Computed values

Formula	Symmetry	Case	Theory	Remark	Result
In2Al2P3As	P-4m2	-1.5% uniaxial strain along [110]	GFN1-xTB (tight binding)	-	strain energy 0.860 meV atom⁻¹; tension-positive uniaxial stress -0.761 GPa
rhombohedral BaTiO₃	R3m	(0001) in-plane biaxial strain of +0.8%	PET-OMAD-S (machine-learned potential)	-	strain energy 1.509 meV atom⁻¹; mean in-plane stress σ∥ (positive = tensile) 2.339 GPa
stannite Cu₂CdSnTe₄	-	+2.25% [100] uniaxial strain	DFT (LDA)	-	strain energy 1.577 meV atom⁻¹; tension-positive uniaxial stress 0.856 GPa
rhombohedral Al₄C₃	R-3m	(10-10) in-plane biaxial strain of -1%	PET-MAD-S 1.6 (machine-learned potential)	-	strain energy 2.427 meV atom⁻¹; mean in-plane stress σ∥ (positive = tensile) -3.406 GPa
M'-YTaO4	P2/c	-0.5% biaxial strain in the (010) plane	DFT-r2SCAN	-	strain energy 0.698 meV atom⁻¹; mean in-plane stress σ∥ (positive = tensile) -1.838 GPa
Hg1 S2 Se2 Zn3	Pm	+1% [100] uniaxial strain	DFT-PBEsol	-	strain energy 0.692 meV atom⁻¹; tension-positive uniaxial stress 1.003 GPa
La1 Nb1 O4	I4₁/a	(001) in-plane biaxial strain of +0.8%	TM	-	strain energy 1.149 meV atom⁻¹; mean in-plane stress σ∥ (positive = tensile) 1.933 GPa
B4 MgSe	-	(11-20) in-plane biaxial strain of +1.5%	r2SCAN+rVV10	-	strain energy 2.695 meV atom⁻¹; mean in-plane stress σ∥ (positive = tensile) 1.121 GPa
2H-Au	-	+0.5% [11-20] uniaxial strain	r2SCAN+D3(BJ)	doubtful: the k-mesh, or the interpolation on it, may be too coarse	strain energy 0.220 meV atom⁻¹; tension-positive uniaxial stress 0.760 GPa
Mg1 O1	-	uniaxial ε_[111] = +1.5%, ε⊥ = 0	WC	-	strain energy 2.289 meV atom⁻¹; tension-positive uniaxial stress 5.149 GPa
C2 Si1 Ti1	R3m	-0.5% [0001] uniaxial strain	DFT-PBEsol	-	strain energy 0.325 meV atom⁻¹; tension-positive uniaxial stress -1.640 GPa
ordered Si₀.₅Sn₀.₅	R-3m	+0.5% [0001] uniaxial strain	GFN1-xTB (tight binding)	-	strain energy 0.197 meV atom⁻¹; tension-positive uniaxial stress 0.427 GPa
Ag2InGaSe2Te2	C2	+3% biaxial strain in the (001) plane, other dimensions held	PET-OMAD-S+D3(BJ) (machine-learned potential)	-	strain energy 16.92 meV atom⁻¹; mean in-plane stress σ∥ (positive = tensile) 3.050 GPa
Hg1 Mo1 O4	C2/c	(100) in-plane biaxial strain of +2.4%	MACE-MPA-0 (machine-learned potential)	-	strain energy 3.157 meV atom⁻¹; mean in-plane stress σ∥ (positive = tensile) 1.328 GPa
ordered In₀.₅Al₀.₅P	I-42d	(001) in-plane biaxial strain of -1.5%	LAK	-	strain energy 4.197 meV atom⁻¹; mean in-plane stress σ∥ (positive = tensile) -1.842 GPa
LiNbO3-type ZnSnO₃	-	(11-20) in-plane biaxial strain of +1%	rigid-ion Morse (force field)	-	strain energy 2.284 meV atom⁻¹; mean in-plane stress σ∥ (positive = tensile) 3.261 GPa
Pd1 Te5	P2/m	+3.6% shear, axes [100] and [010]	PET-OMAD-S (machine-learned potential)	-	strain energy 4.470 meV atom⁻¹; shear stress 1.447 GPa
kesterite-type Cu₂ZnSnS₄	-	(001) in-plane biaxial strain of +3.6%	DFT-PBEsol	-	strain energy 12.62 meV atom⁻¹; mean in-plane stress σ∥ (positive = tensile) 2.824 GPa
Al1 B2 N3	Cmc2₁	biaxially strained by +3% in the (001) plane, cell otherwise fixed	DFT-r2SCAN	-	strain energy 30.27 meV atom⁻¹; mean in-plane stress σ∥ (positive = tensile) 21.47 GPa
As2 Br1 C1 Cl1 Sr2	Cm	uniaxial ε_[010] = -1.5%, ε⊥ = 0	DFT-r2SCAN	-	strain energy 0.768 meV atom⁻¹; tension-positive uniaxial stress -0.561 GPa
Mo1 Nb3 W2	P2/m	+2.25% [001] uniaxial strain	PET-OMat-S (machine-learned potential)	-	strain energy 4.396 meV atom⁻¹; tension-positive uniaxial stress 3.587 GPa
zincblende GaN	-	(110) in-plane biaxial strain of -2%	DFT-r2SCAN	-	strain energy 12.74 meV atom⁻¹; mean in-plane stress σ∥ (positive = tensile) -8.842 GPa
Cd1 Se4 Sn1 Zn1	I-4	(001) in-plane biaxial strain of +1%	DFT-PBEsol	-	strain energy 0.712 meV atom⁻¹; mean in-plane stress σ∥ (positive = tensile) 0.425 GPa
Al1 As3 In4 Sb2	R3m	biaxially strained by +1.5% in the (0001) plane, cell otherwise fixed	MACE-MPA-0 (machine-learned potential)	-	strain energy 4.659 meV atom⁻¹; mean in-plane stress σ∥ (positive = tensile) 1.567 GPa